First-principles data

compound & space group & system & theory & remark & ΔE_sub [eV] \\
\hline
SnMgAs2 & No. 160 & germanium atom occupying an arsenic lattice site (Ge_As) (next to 3 Mg and 1 Sn), site fraction 1/14 & PBE+D3(BJ) & doubtful: it includes the strain energy of another functional's geometry & 1.71 \\
chalcopyrite GaCuSe2 & - & mercury atom occupying a copper lattice site (Hg_Cu), site fraction 1/8 & DFT (PBE) & doubtful: it includes the strain energy of another functional's geometry & 1.11 \\
Ti4HfN5 & No. 166 & lead atom occupying a hafnium lattice site (Pb_Hf), site fraction 1/4 & SevenNet-0 (machine-learned potential) & - & 6.73 \\
Al5P3As2 & No. 160 & tin atom occupying an arsenic lattice site (Sn_As) (site 1 of 2), site fraction 1/6 & revPBE+D3(BJ) & doubtful: it includes the strain energy of another functional's geometry & 2.55 \\
NbTiHf2N4 & No. 10 & zirconium atom occupying a hafnium lattice site (Zr_Hf) (site 2 of 2), site fraction 1/8 & PET-OMat-S (machine-learned potential) & - & 0.16 \\
NaAuTe & P63/mmc & I substituting for Te, 1 in 8 & PBE+D3(BJ) & doubtful: it includes the strain energy of another functional's geometry & 0.00 \\
MgC2 & No. 139 & nitrogen atom occupying a carbon lattice site (N_C), site fraction 1/16 & DFT (LDA) & doubtful: it includes the strain energy of another functional's geometry & -2.31 \\
EuF2 & No. 225 & sulfur atom occupying a fluorine lattice site (S_F), site fraction 1/16 & DFT (PBEsol) & - & 2.73 \\
InGaAl4As6 & P2 & S substituting for As (next to 4 Al), 1 in 12 & DFT (LDA) & doubtful: it includes the strain energy of another functional's geometry & -0.02 \\
α-Ge3N4 & - & oxygen atom occupying a nitrogen lattice site (O_N) (site 3 of 4), site fraction 1/16 & DFT (r2SCAN) & - & -0.13 \\
HfSiTe & - & selenium atom occupying a tellurium lattice site (Se_Te) in a sheet, at an equibiaxial in-plane strain of +0.5%, 1 of every 8 replaced & DFT (PBEsol) & doubtful & -0.81 \\
AlB2-type YB2 & - & carbon atom occupying a boron lattice site (C_B), site fraction 1/16 & PW91 & doubtful: it includes the strain energy of another functional's geometry & 0.56 \\
ZnCd2S3 & No. 156 & manganese atom occupying a zinc lattice site (Mn_Zn), site fraction 1/4 & rev-vdW-DF2 & doubtful: it includes the strain energy of another functional's geometry & 0.60 \\
Al2CdS4 & No. 141 & chlorine atom occupying a sulfur lattice site (Cl_S), site fraction 1/16 & MACE-MPA-0 (machine-learned potential) & - & -0.16 \\
Al3Ga4Sb7 & No. 8 & tellurium atom occupying an antimony lattice site (Te_Sb) (site 1 of 7), site fraction 1/21 & DFT (PBE) & doubtful: it includes the strain energy of another functional's geometry & -0.19 \\
δ-HfN & - & vanadium atom occupying a hafnium lattice site, site fraction 1/16 & MACE-MPA-0 (machine-learned potential) & - & 1.42 \\